Calculated properties

crystal  case  theory  remark  result
SiO2(101) (α-cristobalite, single SiOH: 4.9 nm⁻²)  C atom (in a molecule with no bond to the surface; bonded to 3 H and O; one of 3 alike) of intact adsorbed SiMe(OMe)3, surface coverage 0.61 nm⁻²  r2SCAN ΔSCF on r2SCAN+rVV10 geometries  its lab check passed, but had no case like this  C 1s core-level binding energy (CLBE, from the surface's pre-adsorption vacuum level, aligned to one measured peak) 292.58 eV
hydroxylated (0001) surface of α-Al2O3 with a bridging OH density of 15.3 nm⁻²  C atom (in a molecule with no bond to the surface; bonded to 2 H, C and Ru; one of 2 alike) of intact adsorbed (2,4-dimethylpentadienyl)(ethylcyclopentadienyl)ruthenium, surface coverage 0.73 nm⁻²  PBEsol ΔSCF on r2SCAN+rVV10 geometries  its lab check passed, but had no case like this  C 1s core-level binding energy (CLBE, from the surface's pre-adsorption vacuum level, aligned to one measured peak) 288.12 eV
(100)-oriented Si0.5Ge0.5 in the 2×1 dimer reconstruction with one chemisorbed H at every dimer atom  C atom (in C2H5Zn; bonded to 2 H, C and Zn) of the adsorbed product of the step Si-H* + ZnEt2 → Si-ZnEt* + C2H6, surface coverage 0.82 nm⁻²  PBEsol ΔSCF on r2SCAN+rVV10 geometries  its lab check passed, but had no case like this; one random arrangement of the alloy; the product may have lower forms  C 1s core-level binding energy (CLBE, from the surface's pre-adsorption vacuum level, aligned to one measured peak) 288.50 eV
diamond(100)-(2×1), with one H on each dimer atom  surface C atom (bonded to 3 C, and to O of the adsorbate; level with the adsorbate-free surface's top heavy atom) beside reacted atomic O (turned into OH (with H from the slab, on C)), surface coverage 0.99 nm⁻²  HSE06 ΔSCF on r2SCAN+rVV10 geometries  other products may be lower  C 1s core-level binding energy (CLBE, from the surface's pre-adsorption vacuum level, aligned to one measured peak) 289.97 eV; binding energy offset of the carbon 1s photoemission peak from the substrate's own peak 1.64 eV
bare (110)-oriented molybdenum surface  C atom (in C4H11NSi; bonded to 3 H and C) of reacted SiH3(NEt2) (split into C4H11NSi (on Mo) and 2 × H (on Mo)), surface coverage 0.89 nm⁻²  RPBE ΔSCF on r2SCAN+rVV10 geometries  its lab check passed, but had no case like this; other products may be lower; the hole is probably overscreened in this small cell; a charge-transfer final state, so the main line may lie higher  C 1s BE (vs. E_F, one-point calibration to experiment) 285.62 eV
a-Ta2O5 (4.7 OH/nm²)  C atom (in C12H29N3Ta; bonded to N and 3 C) of the adsorbed product of the step O-H* + Ta(NtBu)(NEt2)3 → O-Ta(NtBu)(NEt2)2* + HNEt2, surface coverage 0.79 nm⁻²  PBEsol ΔSCF on r2SCAN+rVV10 geometries  its lab check passed, but had no case like this; one small patch, and a learned potential made the glass; the surface is metastable, as it has a lower form; the product may have lower forms  C 1s core-level binding energy (CLBE, from the surface's pre-adsorption vacuum level, aligned to one measured peak) 289.95 eV
hydroxylated wurtzite ZnO(10-10) (OH_t 3.0 nm⁻², OH_br 3.0 nm⁻², H2O 3.0 nm⁻²)  C atom (in C4H13N2Si; bonded to 3 H and N; one of 4 alike) of the adsorbed product of the step O-H* + SiH(NMe2)3 → O-SiH(NMe2)2* + HNMe2, surface coverage 0.75 nm⁻²  r2SCAN ΔSCF on r2SCAN+rVV10 geometries  its lab check passed, but had no case like this; the product may have lower forms  C 1s core-level binding energy (CLBE, from the surface's pre-adsorption vacuum level, aligned to one measured peak) 290.43 eV
HfO2(-111) (monoclinic, hydroxylated, 2.3 terminal OH + 2.3 bridging OH + 2.3 H2O per nm²)  C atom (bonded to 2 C and N) of intact adsorbed aniline, surface coverage 0.76 nm⁻²  r2SCAN ΔSCF on r2SCAN+rVV10 geometries  its lab check passed, but had no case like this  C 1s core-level binding energy (CLBE, from the surface's pre-adsorption vacuum level, aligned to one measured peak) 291.02 eV
β-Si3N4(10-10) with 4.5 NH2 and 4.5 NH per nm²  C atom (in C5H7O2, which has no bond to the surface; bonded to O and 2 C; one of 2 alike) of reacted acetylacetone (enol) (split into C5H7O2 (with no bond to the surface) and H (on N)), coverage 0.76 per nm²  HSE06 ΔSCF on r2SCAN+rVV10 geometries  its lab check passed, but had no case like this; other products may be lower  C 1s core-level binding energy (CLBE, from the surface's pre-adsorption vacuum level, aligned to one measured peak) 290.97 eV
bare RuAl(110)  C atom (bonded to H and 2 C) of intact adsorbed NiCp2, coverage 1.00 per nm²  r2SCAN ΔSCF on r2SCAN+rVV10 geometries  its lab check passed, but had no case like this; partly dissociated, with a bond stretched by over 18%  C 1s BE (vs. E_F, one-point calibration to experiment) 283.54 eV
bare (001) surface of C54-TiSi2  C atom (in CH3Cl2Si; bonded to 3 H and Si) of reacted SiMeCl3 (split into CH3Cl2Si (on Si and Ti) and Cl (on Ti)), surface coverage 0.64 nm⁻²  PBEsol ΔSCF on r2SCAN+rVV10 geometries  its lab check passed, but had no case like this; the thin slab distorts; the surface is metastable, as it has a lower form; other products may be lower; a charge-transfer final state, so the main line may lie higher  C 1s BE (vs. E_F, one-point calibration to experiment) 284.78 eV
Si(100)-(2×1), with one NH2 and one H on each dimer, and every NH2 on the same side of the row  C atom (in C5H2F6O2; bonded to 2 C and O) of reacted hexafluoroacetylacetone (enol) (inserted into a surface Si-Si bond), coverage 0.85 per nm²  r2SCAN ΔSCF on r2SCAN+rVV10 geometries  its lab check passed, but had no case like this; other products may be lower; less sure, as electrons probably drifted into a level that the hole pulls down  C 1s core-level binding energy (CLBE, from the surface's pre-adsorption vacuum level, aligned to one measured peak) 291.10 eV
hydroxylated anatase TiO2(001) slab with 4.7 terminally bound OH per nm² of surface  C atom (in C12H21O2Ti; bonded to 3 H and O; one of 2 alike) of the adsorbed product of the step O-H* + Ti(C5Me5)(OMe)3 → O-Ti(C5Me5)(OMe)2* + MeOH, surface coverage 0.78 nm⁻²  r2SCAN ΔSCF on r2SCAN+rVV10 geometries  its lab check passed, but had no case like this; the real surface's full reconstruction is left out; the product may have lower forms  C 1s core-level binding energy (CLBE, from the surface's pre-adsorption vacuum level, aligned to one measured peak) 291.45 eV
Ru(0001) with 1 ML of H in fcc sites  C atom (in C8H21HfO4; bonded to 3 H and C; C-C 1.52 Å; one of 3 alike) of reacted Hf(OEt)4 (turned into C8H21HfO4 (with H from the slab, on Ru)), surface coverage 0.63 nm⁻²  RPBE ΔSCF on r2SCAN+rVV10 geometries  its lab check passed, but had no case like this; other products may be lower  C 1s BE (vs. E_F, one-point calibration to experiment) 284.63 eV
Si-terminated bare CoSi2(111) surface (outermost trilayer Si-Co-Si)  C atom (bonded to 3 H and O; one of 4 alike) of intact adsorbed Ti(OMe)4, surface coverage 0.91 nm⁻²  r2SCAN ΔSCF on r2SCAN+rVV10 geometries  its lab check passed, but had no case like this  C 1s BE (vs. E_F, one-point calibration to experiment) 286.60 eV
clean m-ZrO2(-111)  C atom (bonded to 2 C and F, and to Zr of the surface) of intact adsorbed hexafluorobutadiene, surface coverage 0.75 nm⁻²  r2SCAN ΔSCF on r2SCAN+rVV10 geometries  its lab check passed, but had no case like this; at best metastable, as a reacted form is lower  C 1s core-level binding energy (CLBE, from the surface's pre-adsorption vacuum level, aligned to one measured peak) 291.03 eV